Calculations on Ni₅Si (Cmmm) (-0.8% biaxial strain in the (001) plane) with DFT-PBEsol yield a mean density of states in a window of roughly ±0.2 eV centred on E_F of 1.219 states/eV per atom, a spin polarization near E_F of -13.71 %, a largest atomic spin magnetic moment of 0.095 μ_B, a strain energy per atom of 1.180 meV per atom and a half-trace of the in-plane stress tensor (compression negative) of -2.071 GPa. With DFT (LDA), we obtain for V₂Ru (P-3m1) a mean density of states in a window of roughly ±0.2 eV centred on E_F of 0.763 states/eV per atom and a mean Fermi speed of 4.282 10⁵ m/s.